| Formula | Space group | Case | Theory | Remark | Result |
|---|---|---|---|---|---|
| AgNCO | No. 148 | substitutional B on the N site (B_N), site fraction 1/12 | r2SCAN | doubtful: the cell isn't fully relaxed | net spin magnetisation per cell 2 μB; maximum local spin moment 0.547 μB |
| CoCuF6 | No. 148 | substitutional Rh on the Co site (Rh_Co), site fraction 1/4 | r2SCAN | - | net spin magnetisation per cell 20 μB; maximum local spin moment 3.256 μB |
| hexagonal dilithium peroxide | No. 194 | substitutional As on the O site (As_O), dopant: As, 2.78% | LDA | - | net spin magnetisation per cell 1 μB; maximum local spin moment 0.288 μB |
| Bi2Si3O9 | No. 176 | substitutional Sr on the Bi site (Sr_Bi), site fraction 1/4 | AM05 | - | net spin magnetisation per cell 0.999 μB; maximum local spin moment 0.166 μB |
| Cs4HBr3 | Cmmm | Te substituting for Br (site 1 of 2), 5.56% Te | r2SCAN | - | net spin magnetisation per cell 1 μB; maximum local spin moment 0.793 μB |
| silicon(IV) oxide | No. 12 | substitutional Mg on the Si site (Mg_Si) (site 1 of 2), site fraction 1/12 | LDA | - | net spin magnetisation per cell 2.001 μB; maximum local spin moment 0.225 μB |
| RbLiSe | P4/nmm | neutral Li vacancy, 24-atom cell | PBEsol | doubtful: the moment doesn't fit the electron count, so bands are partly filled on this k-mesh | net spin magnetisation per cell 0.873 μB; maximum local spin moment 0.108 μB |
| Y6NiSn2 | P-62m | neutral Ni-on-Sn antisite, 27-atom cell | HSE06 | doubtful | net spin magnetisation per cell 10.54 μB |
| K2Ca2SbBi | No. 99 | substitutional Te on the Bi site (Te_Bi), site fraction 1/4 | mTASK | doubtful | net spin magnetisation per cell 1 μB |
| ZnWO4 | P2/c | Sb substituting for Zn, 1 in 4 | r2SCAN+D3(BJ)-ATM | - | net spin magnetisation per cell 1 μB; maximum local spin moment 0.172 μB |
| tugtupite (Na4BeAlSi4O12Cl) | - | neutral interstitial Si (Si_i), 46-site supercell | PBEsol+SOC | - | net spin magnetisation per cell 2 μB; maximum local spin moment 0.491 μB; largest absolute orbital contribution to an atom's magnetic moment 0.001 μB |
| weissbergite (thallium antimony disulfide) | No. 2 | substitutional As on the S site (As_S) (site 4 of 4), site fraction 1/16 | N12 | doubtful | net spin magnetisation per cell 0.163 μB; maximum local spin moment 0.031 μB |
| Ga3NPAs | No. 156 | neutral As vacancy (V_As) (site 1 of 2), 36-site supercell | LDA | doubtful | net spin magnetisation per cell 0.963 μB |
| BaScCuSe3 | No. 11 | substitutional Br on the Se site (Br_Se) (next to 1 Cu and 2 Sc), site fraction 1/12 | HSE06 | doubtful | net spin magnetisation per cell 0.500 μB; maximum local spin moment 0.106 μB |
| α-NiMoO4 | C2/m | N substituting for O (site 3 of 5), 6.25% N | PBEsol | - | net spin magnetisation per cell 7 μB; maximum local spin moment 1.500 μB |
| NbVO5 | No. 62 | substitutional Ru on the Nb site (Ru_Nb), site fraction 1/4 | r2SCAN+D3(BJ)-ATM | - | net spin magnetisation per cell 3 μB; maximum local spin moment 1.567 μB |
| Fr2TlTaO4 | No. 44 | neutral Tl-on-Ta antisite defect (Tl_Ta), 32-site supercell | optB88-vdW | - | net spin magnetisation per cell 2 μB; maximum local spin moment 0.331 μB |
| In4NP3 | No. 25 | neutral N vacancy (V_N), 32-site supercell | LDA | doubtful | net spin magnetisation per cell 0.353 μB; maximum local spin moment 0.057 μB |
| Rb3Mn2Br7 | No. 139 | neutral Mn vacancy (V_Mn), 24-site supercell | mTASK | not the ground state | net spin magnetisation per cell 13 μB; maximum local spin moment 4.493 μB |
| BaMgAg2V2O8 | No. 147 | substitutional Sn on the vanadium site (Sn_V), site fraction 1/6 | r2SCAN | - | net spin magnetisation per cell 1 μB; maximum local spin moment 0.271 μB |
| ilmenite-type ZnTiO3 | R-3 | Bi substituting for Zn, 1 in 8 | PBEsol | - | net spin magnetisation per cell 1 μB; maximum local spin moment 0.158 μB |
| 21R-carborundum | - | substitutional S on the C site (S_C) (site 6 of 7), dopant: S, 4.76% | PBEsol | doubtful: the cell isn't fully relaxed | net spin magnetisation per cell 0.202 μB; maximum local spin moment 0.006 μB |
| Na2LiIrCl6 | No. 146 | neutral Cu interstitial (Cu_i), 40-site supercell | optB86b-vdW+U | doubtful | net spin magnetisation per cell 0.001 μB; maximum local spin moment 0.000 μB |
| In3PAs2 | No. 156 | neutral In vacancy (V_In) (site 3 of 6), 48-site supercell | r2SCAN | doubtful: the moment doesn't fit the electron count, so bands are partly filled on this k-mesh | net spin magnetisation per cell 0.556 μB; maximum local spin moment 0.123 μB |